Calculated properties

Formula & Symmetry & System & Theory & Remark & Result \\
\hline
SrBi2TiO6 & R3 & at 6 GPa & DFT-PBEsol & - & hole mass (harmonic mean over directions) 2.371 m_e \\
GeSi$_{13}$ & Cm, #8 & -0.8% axial strain in the [010] direction & DFT-r2SCAN & - & hole mass (harmonic mean over directions) 0.219 m_e; energy relative to the unstrained cell 0.718 meV/atom; uniaxial stress, positive in tension -1.412 GPa \\
triclinic rubrene (C42H28) & P-1 & - & rVV10 & doubtful: the cell isn't fully relaxed & hole mass (harmonic mean over directions) 2.311 m_e \\
CuSnCl3 & Pm & - & WC & doubtful & hole mass (harmonic mean over directions) 1.570 m_e \\
BiNS2F6 & Cmmm & +0.75% shear strain between [100] and [010] & rev-vdW-DF2 & doubtful & hole mass (harmonic mean over directions) 3.838 m_e \\
C$_{20}$H$_{8}$Br$_{2}$Mn$_{2}$O$_{8}$S$_{2}$ & P$\bar{1}$, #2 & - & DFT-r2SCAN & doubtful & hole mass (harmonic mean over directions) 4.130 m_e \\
In$_{2}$TiBr$_{2}$I$_{4}$ & C2/m, #12 & - & DFT-PBEsol & - & hole mass (harmonic mean over directions) 0.483 m_e \\
pyrite-type GeN$_{2}$ & - & -2% axial strain in the [111] direction & DFT (LDA) & doubtful & hole mass (harmonic mean over directions) 0.486 m_e \\